First-principles data

HISS predicts that ordered SnS₀.₂₅Se₀.₅Te₀.₂₅ (R3m, #160) (fixed Pb₄SSe₂Te cell) has a computed minimum vertical band gap of 0.574 eV.
DFT (LDA) gives CsRbGeBr₂Cl₂ (I4mm, #107) a V/N of 33.0 Å³ per atom.
DFT (r2SCAN) predicts that CaFeS₂O₈ (C2/m, #12) (remark: doubtful) has a hole conductivity effective mass (directional harmonic mean) of 8.285 m0.
DFT (PBEsol) predicts that MgHg₂TeSSe (P2₁, #4) has a lowest zone-center optical phonon frequency (negative if imaginary) of 22.63 cm^-1.
DFT (PBEsol) predicts that ordered Sr₀.₅Ca₀.₅ZnCl₄ (I4̄, #82) (under +1.8% shear between [001] and [110]) has a lowest zone-center optical phonon frequency (negative if imaginary) of 59.82 cm^-1, a mean high-frequency relative permittivity of 3.379 and a direction-averaged n(0) of 1.838.
PET-OMAD-S (machine-learned potential) gives In2Ga2SbAs3 (P4mm) a modulus of rigidity (Hill average) of 22.23 GPa, a VRH Young's modulus of 58.47 GPa, a highest phonon frequency at q = 0 for the cell used in the calculation of 214.7 cm^-1, a Voigt-Reuss-Hill Poisson ratio ν_VRH of 0.315, a longitudinal wave velocity of the polycrystalline aggregate of 3.493 km s⁻¹ and a polycrystalline shear wave velocity of 1.815 km s⁻¹.
DFT (PBEsol) gives Ba₂CuZnAl₂ (P6̄m2, #187) (remark: doubtful) a phonon contribution to the c-axis resistivity at 300 K of 129.3 μΩ cm.
DFT (PBEsol) predicts that WRuIrCo (Pmmm, #47) has a bulk modulus B of 343 GPa.